Computed values

Compound, System, Theory, Remark, Reaction energy of the ligand's uptake [eV]
F-covered amorphous Al₂O₃ (7.2 F atoms/nm²), "reaction Al* + F* + SiBr4(g) → AlBr* + SiFBr3(g) at a top Al atom (originally bonded to 2 O and 2 F), periodic surface cell, 1.11 nm² in area", rev-vdW-DF2//r2SCAN+rVV10, "not checked against measurements; one patch of a glass that a learned potential made; the surface is metastable, as it has a lower form", -0.22